DFT results

With r2SCAN+rVV10 with HSE06 band edges, we obtain for the interface between nickel(001) and zirconia(001) (tetragonal zirconia structure) an Ec − EF at the interface of 1.35 eV. In the lab, Ni on ZrO2 (cubic) shows a Schottky barrier for electrons of 2.04 eV (single crystal, (001) face, yttria-stabilised, about 0.5 monolayer Al at interface, from gap 5.80 eV minus hole barrier, XPS).

With r2SCAN+rVV10 with HSE06 band edges, we obtain for a Fm-3m Co2FeAl(100) contact to I-42d copper aluminum ditelluride (001) (remark: this method failed a lab check: a barrier's change between two metals on one substrate) an Ec − EF at the interface of 1.68 eV and an EF − Ev at the interface of 0.433 eV.

Calculations on I4/mmm In(001) on Fm-3m SrO(100) with r2SCAN+rVV10 with HSE06 band edges (remark: this method failed a lab check: a barrier's change between two metals on one substrate) yield an Ec − EF at the interface of 1.59 eV and an EF − Ev at the interface of 3.18 eV.

With r2SCAN+rVV10 with HSE06 band edges, we obtain for a Pm-3m TiIr3(110) contact to P42/mnm zinc fluoride (110) (remark: this method failed a lab check: a barrier's change between two metals on one substrate) an Ec − EF at the interface of 1.87 eV and an EF − Ev at the interface of 4.29 eV.

With r2SCAN+rVV10 with HSE06 band edges, we obtain for a Pnma SrNbO3(010) contact to Pnma strontium hafnate (010) (remark: this method failed a lab check: a barrier's change between two metals on one substrate) an Ec − EF at the interface of 1.03 eV and an EF − Ev at the interface of 4.71 eV.

With r2SCAN with HSE06 band edges, we obtain for PtSi on In2AsP(110) (remark: this method failed a lab check: a barrier's change between two contacts on one III–V crystal; this method failed a lab check: a barrier's change between two nitrides or other such compounds on Si or Ge) an Ec − EF at the interface of -0.170 eV and an EF − Ev at the interface of 0.921 eV.

With r2SCAN+rVV10 with HSE06 band edges, we obtain for the 1L tungsten disulfide/CuZn(110) interface (remark: this method failed a lab check: a barrier's change between two contacts, against spectra) an Ec − EF at the interface of 0.533 eV and an EF − Ev at the interface of 1.53 eV.

With r2SCAN+rVV10 with HSE06 band edges, we obtain for a P63/mcm Hf5Ge3(0001) contact to P63mc aluminum nitride (10-10) (remark: this method failed a lab check: a barrier's change between two metals on one substrate) an Ec − EF at the interface of 2.19 eV and an EF − Ev at the interface of 3.45 eV.